monoclinic HfO₂, H at an interstitial site complexed with N at an interstitial site (Hᵢ–Nᵢ), M_tot = 0 μ_B at q = 0, M_tot = 1 μ_B at q = -1 by DD-r2SCAN (remark: a lower electronic state was found; one charge is never the lowest (negative U); the host also self-traps holes; such values missed their lab check) → emission width at 0 K (hole capture at charge -1) 0.62 eV